First-principles data

first transition state in the aqueous cleavage of the Ge-Ge bond of Ge(GeH3)(OH)2-GeH3 (a cluster model of germanium) by water (helped by ethylenediamine), 3 further explicit waters, etchant at 1 mol/L, associative path; at this point: Ge-O forms and H transfer
functional: B3LYP-D4/C-PCM
Ge-Ge distance (bond to the leaving group): 2.444 Å
magnitude of the imaginary frequency: 869 cm-1
Ge-O distance (forming bond): 2.203 Å
angle between the forming bond and the bond to the leaving group: 87 degrees

intermediate in the aqueous oxidation of the Ge-Ge bond of Ge(GeH3)(OH)2-GeH3 (a cluster model of germanium) by HOCl, 3 further explicit waters, etchant at 1 mol/L, multistep oxidation; at this point: adduct
functional: B3LYP-D4/C-PCM
Ge-Ge distance (bond to the leaving group): 2.447 Å

second intermediate in the aqueous cleavage of the Ge-Ge bond of GeH(GeH3)F-GeH3 (a cluster model of germanium) by water, 3 further explicit waters, in pure water, associative path; at this point: with the bond broken and a new group on the center
functional: B3LYP-D4/C-PCM
Ge-Ge distance (bond to the leaving group): 4.596 Å
Ge-O distance (new bond): 1.809 Å
angle between the new bond and the bond to the leaving group: 49 degrees

transition state in the aqueous oxidation of the Ge-Ge bond of Ge(GeH3)(OH)2-GeH3 (a cluster model of germanium) by Cl2, 3 further explicit waters, etchant at 1 mol/L, one-step oxidation; at this point: 2 Ge-Cl bonds form, Ge-Ge breaks and Cl-Cl breaks
functional: B3LYP-D4/C-PCM
Ge-Ge distance (bond to the leaving group): 2.658 Å
magnitude of the imaginary frequency: 192 cm-1
Ge-Cl distance (forming bond): 2.842 Å
angle between the forming bond and the bond to the leaving group: 61 degrees

second transition state in the aqueous cleavage of the Ge-Ge bond of Ge(SiH3)2(OH)-GeH3 (a cluster model of SiGe) by F⁻, 3 further explicit waters, etchant at 1 mol/L, direct path with no adduct; at this point: H transfer
functional: B3LYP-D4/C-PCM
Ge-Ge distance (bond to the leaving group): 4.121 Å
magnitude of the imaginary frequency: 1391 cm-1

third transition state in the aqueous cleavage of the Ge-Ge bond of Ge(GeH3)(OH)2-GeH3 (a cluster model of germanium) by F⁻ with NH4⁺, 3 further explicit waters, etchant at 1 mol/L, its parts already together, associative path; at this point: H transfer
functional: B3LYP-D4/C-PCM
Ge-Ge distance (bond to the leaving group): 4.076 Å
magnitude of the imaginary frequency: 1428 cm-1

first transition state in the aqueous cleavage of the Ge-Ge bond of Ge(GeH3)2(OH)-GeH3 (a cluster model of germanium) by OH⁻, 3 further explicit waters, etchant at 1 mol/L, associative path; at this point: Ge-O forms and H transfer
functional: B3LYP-D4/C-PCM
Ge-Ge distance (bond to the leaving group): 2.434 Å
magnitude of the imaginary frequency: 861 cm-1
Ge-O distance (forming bond): 2.787 Å
angle between the forming bond and the bond to the leaving group: 77 degrees

the second transition state in the aqueous oxidation of the Ge-Ge bond of GeF3-GeH3 (a cluster model of germanium) by H2O2, 3 further explicit waters, etchant at 1 mol/L, multistep oxidation; at this point: Ge-O forms and 2 H transfers
functional: B3LYP-D4/C-PCM
remark: the vibrations don't confirm a saddle
Ge-Ge distance (bond to the leaving group): 5.005 Å
magnitude of the imaginary frequency: 8 cm-1

second transition state in the aqueous cleavage of the Ge-Ge bond of Ge(GeH3)(OH)2-GeH3 (a cluster model of germanium) by HF with HCl, 3 further explicit waters, etchant at 1 mol/L, its parts already together, associative path; at this point: Ge-Ge breaks and 2 H transfers
functional: B3LYP-D4/C-PCM
Ge-Ge distance (bond to the leaving group): 3.593 Å
magnitude of the imaginary frequency: 42 cm-1

third transition state in the aqueous cleavage of the Ge-Ge bond of Ge(GeH3)(SiH3)(OH)-GeH3 (a cluster model of SiGe) by OH⁻, 3 further explicit waters, etchant at 1 mol/L, associative path; at this point: H transfer
functional: B3LYP-D4/C-PCM
Ge-Ge distance (bond to the leaving group): 4.141 Å
magnitude of the imaginary frequency: 1338 cm-1

third transition state in the aqueous cleavage of the Ge-Ge bond of GeH(GeH3)F-GeH3 (a cluster model of germanium) by OH⁻, 3 further explicit waters, etchant at 1 mol/L, associative path; at this point: H transfer
functional: B3LYP-D4/C-PCM
Ge-Ge distance (bond to the leaving group): 4.183 Å
magnitude of the imaginary frequency: 1346 cm-1

first transition state in the aqueous oxidation of the Ge-Ge bond of Ge(GeH3)F2-GeH3 (a cluster model of germanium) by peracetic acid, 3 further explicit waters, etchant at 1 mol/L, multistep oxidation; at this point: Ge-O forms and H transfer
functional: B3LYP-D4/C-PCM
Ge-Ge distance (bond to the leaving group): 2.451 Å
magnitude of the imaginary frequency: 367 cm-1
Ge-O distance (forming bond): 2.268 Å
angle between the forming bond and the bond to the leaving group: 84 degrees